Ti₃PdC (I4/mcm)
functional: DFT (r2SCAN)
principal component of the electric field gradient at the palladium site: -0.22 ×10²¹ V/m²
EFG asymmetry (Pd): 0.00
magnitude of e²qQ/h at the Pd site: 3.51 MHz
highest Pd NQR frequency: 1.05 MHz
principal component of the electric field gradient at the carbon site: 0.01 ×10²¹ V/m²

BaNiRuP₂ (I-4m2)
functional: DFT (r2SCAN)
principal component of the electric field gradient at the phosphorus site: 1.93 ×10²¹ V/m²
EFG asymmetry (P): 0.58

RbKReBr₆ (P-31c)
functional: r2SCAN+rVV10
principal component of the electric field gradient at the bromine site: 34.0 ×10²¹ V/m²
EFG asymmetry (Br): 0.15
magnitude of e²qQ/h at the Br site: 254 MHz
highest Br NQR frequency: 128 MHz

Sr3Ag2Al4 (C2/m)
functional: DFT (r2SCAN)
principal component of the electric field gradient at the silver site: 7.53 ×10²¹ V/m²
EFG asymmetry (Ag): 0.96

GaAlBi (P-1)
functional: DFT (r2SCAN)
principal component of the electric field gradient at the gallium site: -6.72 ×10²¹ V/m²
EFG asymmetry (Ga): 0.75
magnitude of e²qQ/h at the Ga site: 27.8 MHz
highest Ga NQR frequency: 15.1 MHz
principal component of the electric field gradient at the aluminum site: 1.57 ×10²¹ V/m²
EFG asymmetry (Al): 0.87

beta-copper(II) pyroarsenate
functional: r2SCAN+U
principal component of the electric field gradient at the copper site: -18.4 ×10²¹ V/m²
EFG asymmetry (Cu): 0.01
magnitude of e²qQ/h at the Cu site: 98.0 MHz
highest Cu NQR frequency: 49.0 MHz
principal component of the electric field gradient at the arsenic site: 14.7 ×10²¹ V/m²
EFG asymmetry (As): 0.29

Y5Ru4In (P4/mmm)
functional: DFT (r2SCAN)
principal component of the electric field gradient at the indium site: -4.91 ×10²¹ V/m²
EFG asymmetry (In): 0.00
magnitude of e²qQ/h at the In site: 91.6 MHz
highest In NQR frequency: 15.3 MHz

RuAgAs (P4/nmm)
functional: DFT (r2SCAN)
principal component of the electric field gradient at the ruthenium site: 1.84 ×10²¹ V/m²
EFG asymmetry (Ru): 0.00
magnitude of e²qQ/h at the Ru site: 20.5 MHz
highest Ru NQR frequency: 6.14 MHz
principal component of the electric field gradient at the silver site: -9.68 ×10²¹ V/m²
EFG asymmetry (Ag): 0.00

ordered Rb₀.₅K₁.₅OsO₃ (P-3)
functional: DFT (r2SCAN)
principal component of the electric field gradient at the rubidium site: -2.64 ×10²¹ V/m²
EFG asymmetry (Rb): 0.00
magnitude of e²qQ/h at the Rb site: 8.51 MHz
highest Rb NQR frequency: 4.26 MHz
principal component of the electric field gradient at the oxygen site: 3.74 ×10²¹ V/m²
EFG asymmetry (O): 0.59

PdGeBi (C2/m)
functional: DFT (r2SCAN)
principal component of the electric field gradient at the palladium site: -1.87 ×10²¹ V/m²
EFG asymmetry (Pd): 0.74
magnitude of e²qQ/h at the Pd site: 29.8 MHz
highest Pd NQR frequency: 8.22 MHz
principal component of the electric field gradient at the germanium site: 2.05 ×10²¹ V/m²
EFG asymmetry (Ge): 0.87

PbB₂S₄ (P2₁/c)
functional: DFT (r2SCAN)
principal component of the electric field gradient at the lead site: 16.0 ×10²¹ V/m²
EFG asymmetry (Pb): 0.38

fluoroperovskite cesium calcium fluoride
functional: DFT (r2SCAN)
principal component of the electric field gradient at the cesium site: 0.00 ×10²¹ V/m²
principal component of the electric field gradient at the calcium site: 0.00 ×10²¹ V/m²
principal component of the electric field gradient at the fluorine site: 1.25 ×10²¹ V/m²
EFG asymmetry (F): 0.00

barium molybdate (BaMoO₄) (Pnma)
functional: DFT (r2SCAN)
principal component of the electric field gradient at the barium site: 11.9 ×10²¹ V/m²
EFG asymmetry (Ba): 0.33
magnitude of e²qQ/h at the Ba site: 68.2 MHz
highest Ba NQR frequency: 34.7 MHz
principal component of the electric field gradient at the molybdenum site: 2.36 ×10²¹ V/m²
EFG asymmetry (Mo): 0.67

Ta₂Sb₂S₇ (Imm2)
functional: r2SCAN+rVV10
principal component of the electric field gradient at the antimony site: -21.3 ×10²¹ V/m²
EFG asymmetry (Sb): 0.45
magnitude of e²qQ/h at the Sb site: 279 MHz
highest Sb NQR frequency: 80.8 MHz

Nb₄ZnB (P4/mcc)
functional: DFT (r2SCAN)
principal component of the electric field gradient at the niobium site: 6.48 ×10²¹ V/m²
EFG asymmetry (Nb): 0.25
magnitude of e²qQ/h at the Nb site: 50.1 MHz
highest Nb NQR frequency: 8.31 MHz
principal component of the electric field gradient at the zinc site: 1.11 ×10²¹ V/m²
EFG asymmetry (Zn): 0.00

Cs₂CeTe₃O₁₂ (R-3m)
functional: DFT (r2SCAN)
principal component of the electric field gradient at the cesium site: -2.53 ×10²¹ V/m²
EFG asymmetry (Cs): 0.00
magnitude of e²qQ/h at the Cs site: 0.210 MHz
highest Cs NQR frequency: 0.045 MHz
principal component of the electric field gradient at the cerium site: -20.9 ×10²¹ V/m²
EFG asymmetry (Ce): 0.00

K₄NaMg₃F₁₂ (Im-3m)
functional: DFT (r2SCAN)
principal component of the electric field gradient at the potassium site: -0.13 ×10²¹ V/m²
EFG asymmetry (K): 0.00
magnitude of e²qQ/h at the K site: 0.188 MHz
highest K NQR frequency: 0.094 MHz
principal component of the electric field gradient at the sodium site: 0.00 ×10²¹ V/m²
principal component of the electric field gradient at the magnesium site: -2.12 ×10²¹ V/m²

ordered YAgTe₁.₅Se₀.₅ (Cm)
functional: r2SCAN+rVV10
principal component of the electric field gradient at the silver site: 4.91 ×10²¹ V/m²
EFG asymmetry (Ag): 0.27
principal component of the electric field gradient at the selenium site: 9.66 ×10²¹ V/m²
EFG asymmetry (Se): 0.56

Co₃Ir (P6₃/mmc)
functional: DFT (r2SCAN)
principal component of the electric field gradient at the cobalt site: 0.76 ×10²¹ V/m²
EFG asymmetry (Co): 0.10
magnitude of e²qQ/h at the Co site: 7.74 MHz
highest Co NQR frequency: 1.66 MHz

BaSn₂P₂ (P4₂mc)
functional: r2SCAN+rVV10
principal component of the electric field gradient at the phosphorus site: -7.47 ×10²¹ V/m²
EFG asymmetry (P): 0.30

Ba₃Ag₂Au₄ (C2/m)
functional: DFT (r2SCAN)
principal component of the electric field gradient at the silver site: 10.9 ×10²¹ V/m²
EFG asymmetry (Ag): 0.01

cubic perovskite lithium barium fluoride
functional: DFT (r2SCAN)
principal component of the electric field gradient at the lithium site: 0.00 ×10²¹ V/m²
principal component of the electric field gradient at the barium site: 0.00 ×10²¹ V/m²
principal component of the electric field gradient at the fluorine site: -0.67 ×10²¹ V/m²
EFG asymmetry (F): 0.00

La₄Bi₂PN₂ (C2/m)
functional: r2SCAN+rVV10
principal component of the electric field gradient at the bismuth site: -75.3 ×10²¹ V/m²
EFG asymmetry (Bi): 0.95
magnitude of e²qQ/h at the Bi site: 769 MHz
highest Bi NQR frequency: 118 MHz
principal component of the electric field gradient at the phosphorus site: 1.26 ×10²¹ V/m²
EFG asymmetry (P): 0.84

Dy₃Ru₂Ge₃ (Cmcm)
functional: DFT (r2SCAN)
principal component of the electric field gradient at the ruthenium site: -5.82 ×10²¹ V/m²
EFG asymmetry (Ru): 0.51
magnitude of e²qQ/h at the Ru site: 64.8 MHz
highest Ru NQR frequency: 18.6 MHz

Rb₂NaAlO₃ (C2/m)
functional: DFT (r2SCAN)
principal component of the electric field gradient at the sodium site: -0.60 ×10²¹ V/m²
EFG asymmetry (Na): 0.61
magnitude of e²qQ/h at the Na site: 1.52 MHz
highest Na NQR frequency: 0.806 MHz
principal component of the electric field gradient at the aluminum site: 3.10 ×10²¹ V/m²
EFG asymmetry (Al): 0.12

LaTeS (P4/nmm)
functional: r2SCAN+rVV10
principal component of the electric field gradient at the sulfur site: -3.84 ×10²¹ V/m²
EFG asymmetry (S): 0.00
magnitude of e²qQ/h at the S site: 6.45 MHz
highest S NQR frequency: 3.22 MHz

SrPd₄Si₄ (I4/m)
functional: DFT (r2SCAN)
principal component of the electric field gradient at the strontium site: 7.33 ×10²¹ V/m²
EFG asymmetry (Sr): 0.00
magnitude of e²qQ/h at the Sr site: 54.0 MHz
highest Sr NQR frequency: 9.00 MHz
principal component of the electric field gradient at the palladium site: 7.88 ×10²¹ V/m²
EFG asymmetry (Pd): 0.33

BaAgO₂ (Cmcm)
functional: DFT (r2SCAN)
principal component of the electric field gradient at the silver site: 12.5 ×10²¹ V/m²
EFG asymmetry (Ag): 0.63
principal component of the electric field gradient at the barium site: 4.97 ×10²¹ V/m²
EFG asymmetry (Ba): 0.94
magnitude of e²qQ/h at the Ba site: 28.4 MHz
highest Ba NQR frequency: 16.1 MHz

Fe₂Al₉Si₄O₂₄ (C2/m)
functional: r2SCAN+U
principal component of the electric field gradient at the iron site: -8.76 ×10²¹ V/m²
EFG asymmetry (Fe): 0.20
principal component of the electric field gradient at the silicon site: 0.54 ×10²¹ V/m²
EFG asymmetry (Si): 0.41

paraelectric SbSI (Pnma)
functional: r2SCAN+rVV10
principal component of the electric field gradient at the antimony site: -20.0 ×10²¹ V/m²
EFG asymmetry (Sb): 0.10
magnitude of e²qQ/h at the Sb site: 263 MHz
highest Sb NQR frequency: 78.7 MHz
principal component of the electric field gradient at the sulfur site: -6.89 ×10²¹ V/m²
EFG asymmetry (S): 0.93

Ni3Co3Se8 (R-3m)
functional: DFT (r2SCAN)
principal component of the electric field gradient at the cobalt site: -2.80 ×10²¹ V/m²
EFG asymmetry (Co): 0.17
magnitude of e²qQ/h at the Co site: 28.4 MHz
highest Co NQR frequency: 6.08 MHz

Li₂Au₂GaGe (P-6m2)
functional: DFT (r2SCAN)
principal component of the electric field gradient at the lithium site: 0.02 ×10²¹ V/m²
principal component of the electric field gradient at the gallium site: 9.94 ×10²¹ V/m²
EFG asymmetry (Ga): 0.00
magnitude of e²qQ/h at the Ga site: 41.1 MHz
highest Ga NQR frequency: 20.5 MHz
principal component of the electric field gradient at the germanium site: 11.6 ×10²¹ V/m²